DFT results

We ran HSE06+D3(BJ) on C13H9NSe in P212121, orthorhombic (2 GPa) and found that its minimum optical phonon frequency ω_min at the Γ point (imaginary modes negative) is 27.52 cm⁻¹.

We ran r²SCAN on Hf2N4TiZr in Pmmm, orthorhombic and found that its N(E) within ~0.2 eV of E_F is 0.359 states/eV per atom, its VRH shear modulus G is 170.7 GPa, its isotropic Young's modulus in the Voigt–Reuss–Hill (VRH) scheme is 424.4 GPa, its ν_H is 0.243, its longitudinal sound speed in the polycrystalline material is 7.023 km s⁻¹ and its isotropic aggregate V_S is 4.092 km s⁻¹.